formula & space group & case & method & remark & E_vac − E_CBM [eV] \\
\hline
HgCu₂SiSeTe₃ & No. 8 & (010) slab, 4.3 Å thin film & DFT (r2SCAN) & doubtful: the cells may differ in a second way, such as a distortion that only some of them made, so their differences needn't come from the stated change & 4.43 \\
Bi₂AgO₃F & No. 11 & (010) slab, 8.9 Å thin film & optPBE-vdW & - & 3.31 \\
wolframite-type FeVO4 & P2/c & (001) surface, 4.8 Å film & HISS & not the ground state & 5.58 \\
Sr₃SeTe₂ & No. 71 & (001) slab, 13.8 Å thin film & AM05 & - & 2.27 \\
Pb4SnSSe4 & C2/m & (010) surface, 8.5 Å film & revTPSS & - & 3.41 \\
Ga₂SeS & No. 160 & atomically thin sheet, layer count 1 & r2SCAN+D3(BJ) & doubtful & 3.48 \\
AlP3 & R-3m & (10-11) surface, 10.2 Å film & hybrid DFT (HSE06) & - & 3.88 \\
Sb₂Te₅ & - & neutral antimony-on-tellurium antisite defect (4-fold site) in a sheet, supercell of 35 atoms & hybrid DFT (HSE06) & - & 5.01 \\
SnLiRbF₆ & No. 149 & (112̄0) slab, 10.8 Å thin film & HSE12 & - & 3.48 \\
AgCd2GaO4 & I-42m & (100) surface, 12.8 Å film & DFT (LDA) & - & 6.76 \\
ScRbCs₂F₆ & - & (110) surface slab, film thickness ~13 Å, plane indexed on the ordered lattice, Br replacing the outermost F atoms & HISS+SOC & - & 2.25 \\
TeSe₂ & No. 166 & atomically thin sheet, 3 layers thick & HSE06+D3 & - & 5.13 \\
MgSr₂S₃ & No. 164 & (101̄0) slab, 10.5 Å thin film & DFT (r2SCAN) & - & 2.63 \\
AlIn₄AsSb₄ & No. 44 & (100) slab, 9.0 Å thin film & HISS & - & 3.74 \\
CaBiO3 & P21/c & (010) surface, 6.0 Å film & r2SCAN+D3(BJ) & - & 4.35 \\
HfLi₂Cl₆ & No. 148 & atomically thin sheet, layer count 1 & rVV10 & - & 4.04 \\
CsLi2Sb & Pmmn & (100) surface, 9.5 Å film & HISS+SOC & - & 1.95 \\
CdCl2 & R-3m & sheet, 1 layer & rev-vdW-DF2 & - & 4.29 \\
SnTl₂HgI₄ & No. 12 & (010) slab, 7.0 Å thin film & DFT (r2SCAN) & - & 3.84 \\
SnPb₃Se₃Te & No. 99 & (110) slab, 6.3 Å thin film & DFT (r2SCAN) & - & 2.99 \\
AuLa₃S₆ & No. 2 & (110) slab, 10.7 Å thin film & DFT (r2SCAN) & doubtful: the cells may differ in a second way, such as a distortion that only some of them made, so their differences needn't come from the stated change & 4.55 \\
MgSnO3 & R3c & (11-20) surface, 5.3 Å film & DFT (r2SCAN) & - & 4.75 \\
Al₃Ga₂As₃Sb₂ & No. 44 & (100) slab, 8.3 Å thin film & hybrid DFT (HSE06) & - & 3.92 \\
SnGe₃ & No. 63 & (001) slab, 8.3 Å slab, dangling bonds saturated with H & hybrid DFT (HSE06) & - & 3.32 \\
CuYSTe & No. 14 & (010) slab, 11.0 Å thin film & hybrid DFT (HSE06) & - & 4.50 \\
GeC & No. 10 & atomically thin sheet, 3 layers thick & HISS & - & 4.28 \\
Cd₂MgSSe₂ & No. 156 & (112̄0) slab, 9.7 Å thin film & HISS+SOC & - & 4.49 \\
SrSeO₄ & No. 88 & (001) slab, 12.1 Å thin film & rSCAN & - & 3.13 \\
TiCu₂Li₂S₄ & No. 121 & (001) slab, 16.8 Å thin film & DFT (r2SCAN) & - & 2.05 \\
Zn₃Hg₂SeTe₄ & No. 160 & (112̄0) slab, 8.7 Å thin film & HISS & - & 3.81 \\
Ge₅Si & No. 11 & (010) slab, 6.0 Å slab, dangling bonds saturated with H & DFT (LDA) & - & 3.50 \\
AcPtI & - & Br substituting for I in a sheet, 25% Br & rMGGAC & doubtful & 3.79 \\